DFT results

When an O atom (neighbours Ga at 1.80 Å (which has 3 O), Zn at 1.98 Å (5 O), Zn at 1.98 Å (5 O); 2.04 Å from the defect) at an O vacancy with one H 3.6 Å away (charge 0; as H on metal; the missing O was bonded to 2 Ga and 1 Zn; the metals nearest to the vacant site are Ga at 1.6 Å, Ga at 1.8 Å, Zn at 2.1 Å, Ga at 3.2 Å and Ga at 3.3 Å) in amorphous Ga-Zn mixed oxide with a molar Ga-to-Zn ratio of 2:1 is calculated with DFT (r2SCAN) (remark: not checked against measurements; a learned potential made the glass; this form is never the stable one in HSE06), the ¹⁷O Fermi contact term is -26.5 MHz, the principal ¹⁷O hyperfine coupling constant of smallest magnitude is -12.5 MHz, the ¹⁷O hyperfine principal value (intermediate in magnitude) is -12.6 MHz and the ¹⁷O hyperfine coupling A_zz (largest-magnitude principal value) is -54.5 MHz.

We ran LAK on r²SCAN geometries on an O atom (neighbours Ga at 1.81 Å (which has 3 O), Ga at 2.08 Å (5 O), In at 2.12 Å (5 O); 2.86 Å from the defect) at an O vacancy with one H 2.3 Å away (charge 0; as H on metal; the missing O was bonded to 2 In and 1 Ga; the metals nearest to the vacant site are Ga at 1.6 Å, In at 1.9 Å, In at 3.3 Å, In at 3.4 Å and Ga at 3.6 Å) in amorphous In-Ga-Zn-O (In:Ga:Zn = 2:3:1) (remark: not checked against measurements; a learned potential made the glass; this form is never the stable one in HSE06) and found that its ¹⁷O Fermi contact term is -54.8 MHz, its principal ¹⁷O hyperfine coupling constant of smallest magnitude is -37.4 MHz, its ¹⁷O hyperfine principal value (intermediate in magnitude) is -38.1 MHz and its ¹⁷O hyperfine coupling A_zz (largest-magnitude principal value) is -88.8 MHz.

We ran LAK on r²SCAN geometries on an O atom (neighbours Ga at 1.88 Å (which has 3 O), Zn at 1.95 Å (4 O), Zn at 2.01 Å (4 O), Zn at 2.17 Å (4 O); 3.53 Å from the defect) at an O vacancy holding one H (charge 0; as H on metal; the missing O was bonded to 2 Ga and 1 Zn; nearest metals Zn at 1.6 Å, Ga at 1.9 Å, Ga at 2.1 Å, Zn at 3.1 Å and Zn at 3.5 Å) in amorphous Ga-Zn oxide (Ga:Zn = 1:2) (remark: not checked against measurements; a learned potential made the glass; this form is never the stable one in HSE06) and found that its ¹⁷O Fermi contact term is -58.1 MHz, its principal ¹⁷O hyperfine coupling constant of smallest magnitude is -43.8 MHz, its ¹⁷O hyperfine principal value (intermediate in magnitude) is -43.9 MHz and its ¹⁷O hyperfine coupling A_zz (largest-magnitude principal value) is -86.6 MHz.

When an O atom (neighbours Zn at 1.91 Å (which has 4 O), Zn at 1.93 Å (3 O), Zn at 2.16 Å (4 O), In at 2.22 Å (6 O); 2.67 Å from the defect) at an O vacancy with one H 2.3 Å away (charge 0; as H on metal; the missing O was bonded to 1 In and 3 Zn; the metals nearest to the vacant site are Zn at 1.7 Å, Zn at 1.8 Å, Zn at 1.8 Å, In at 2.3 Å and Ga at 3.6 Å) in amorphous In-Ga-Zn-O (In:Ga:Zn = 1:1:4) is calculated with HSE06 on r²SCAN geometries (remark: not checked against measurements; a learned potential made the glass; it may ionize in a larger cell; this form is never the stable one in HSE06), the ¹⁷O Fermi contact term is -9.6 MHz, the principal ¹⁷O hyperfine coupling constant of smallest magnitude is -1.0 MHz, the ¹⁷O hyperfine principal value (intermediate in magnitude) is -1.3 MHz and the ¹⁷O hyperfine coupling A_zz (largest-magnitude principal value) is -26.4 MHz.

When an O atom (neighbours Zn at 1.97 Å (which has 4 O), In at 2.09 Å (5 O), In at 2.09 Å (3 O); 3.5 Å from the defect) at an O vacancy with one H 4.2 Å away (charge 0; as H on metal; the missing O was bonded to 1 In and 2 Ga; the metals nearest to the vacant site are In at 1.9 Å, Zn at 2.0 Å, In at 2.4 Å, In at 2.5 Å and Ga at 3.4 Å) in amorphous In-Ga-Zn-O (In:Ga:Zn = 4:1:1) is calculated with LAK on r²SCAN geometries (remark: not checked against measurements; a learned potential made the glass; the structure isn't a minimum in HSE06; this form is never the stable one in HSE06), the ¹⁷O Fermi contact term is -37.3 MHz, the principal ¹⁷O hyperfine coupling constant of smallest magnitude is -25.3 MHz, the ¹⁷O hyperfine principal value (intermediate in magnitude) is -25.9 MHz and the ¹⁷O hyperfine coupling A_zz (largest-magnitude principal value) is -60.6 MHz.

We ran DFT (r2SCAN) on an O atom (neighbours Zn at 1.97 Å (which has 5 O), Zn at 1.99 Å (5 O), Zn at 2.01 Å (5 O), In at 2.17 Å (5 O); 2.9 Å from the defect) at an O vacancy holding one H (charge 0; as H on metal; the missing O was bonded to 1 In, 1 Ga and 2 Zn; nearest metals Ga at 1.6 Å, In at 2.0 Å, Zn at 2.6 Å, Zn at 2.7 Å and Zn at 2.7 Å) in amorphous In-Ga-Zn-O (In:Ga:Zn = 5:1:6) (remark: not checked against measurements; a learned potential made the glass; it may ionize in a larger cell; this form is never the stable one in HSE06) and found that its ¹⁷O Fermi contact term is -43.7 MHz, its principal ¹⁷O hyperfine coupling constant of smallest magnitude is -32.9 MHz, its ¹⁷O hyperfine principal value (intermediate in magnitude) is -33.0 MHz and its ¹⁷O hyperfine coupling A_zz (largest-magnitude principal value) is -65.3 MHz.

We ran HSE06 on r²SCAN geometries on an O atom (neighbours Ga at 1.82 Å (which has 3 O), Ga at 1.83 Å (4 O), Zn at 2.08 Å (5 O); 3.19 Å from the defect) at an O vacancy holding one H (charge 0; as H on metal; the missing O was bonded to 1 Ga and 2 Zn; nearest metals Zn at 1.6 Å, Zn at 2.0 Å, Ga at 2.3 Å, In at 3.1 Å and Ga at 3.4 Å) in amorphous In-Ga-Zn oxide (In:Ga:Zn = 5:1:3) (remark: not checked against measurements; a learned potential made the glass; it may ionize in a larger cell; this form is never the stable one in HSE06) and found that its ¹⁷O Fermi contact term is -57.3 MHz, its principal ¹⁷O hyperfine coupling constant of smallest magnitude is -48.4 MHz, its ¹⁷O hyperfine principal value (intermediate in magnitude) is -49.0 MHz and its ¹⁷O hyperfine coupling A_zz (largest-magnitude principal value) is -74.4 MHz.

When an O atom (neighbours Zn at 1.91 Å (which has 4 O), Zn at 2.00 Å (4 O), In at 2.15 Å (5 O), In at 2.27 Å (4 O); 2.49 Å from the defect) at an O vacancy with one H 3.9 Å away (charge 0; as H on metal; the missing O was bonded to 1 In and 3 Zn; the metals nearest to the vacant site are In at 1.9 Å, Zn at 1.9 Å, In at 2.4 Å, In at 2.6 Å and Zn at 3.2 Å) in amorphous In-Zn mixed oxide with a molar In-to-Zn ratio of 1:2 is calculated with HSE06 on r²SCAN geometries (remark: not checked against measurements; a learned potential made the glass; it may ionize in a larger cell; this form is never the stable one in HSE06), the ¹⁷O Fermi contact term is -70.6 MHz, the principal ¹⁷O hyperfine coupling constant of smallest magnitude is -56.1 MHz, the ¹⁷O hyperfine principal value (intermediate in magnitude) is -56.3 MHz and the ¹⁷O hyperfine coupling A_zz (largest-magnitude principal value) is -99.3 MHz.